{"compound": "Mg₂BeSi₃N₆", "space_group": "P1, #1", "method": "G0W0@r²SCAN, before the exciton", "calculated QP gap Eg (G₀W₀, no e–h interaction) [eV]": 6.67}
{"compound": "ScMoO₄F", "space_group": "P4/nmm, #129", "method": "G0W0@r²SCAN, before the exciton", "calculated QP gap Eg (G₀W₀, no e–h interaction) [eV]": 5.82}
{"compound": "Zn₄B₆O₁₃", "space_group": "I-43m, #217", "method": "G0W0@r²SCAN, before the exciton", "calculated QP gap Eg (G₀W₀, no e–h interaction) [eV]": 6.56}
{"compound": "C28H2O10N28S4", "space_group": "P-1", "method": "G0W0@r²SCAN, before the exciton", "calculated QP gap Eg (G₀W₀, no e–h interaction) [eV]": 3.09}
{"compound": "Be₁₅Al₄O₂₁", "space_group": "P31m, #157", "method": "G0W0@r²SCAN, before the exciton", "calculated QP gap Eg (G₀W₀, no e–h interaction) [eV]": 10.61}
{"compound": "SrB4O7", "space_group": "P41212", "method": "G0W0@r²SCAN, before the exciton", "calculated QP gap Eg (G₀W₀, no e–h interaction) [eV]": 10.74}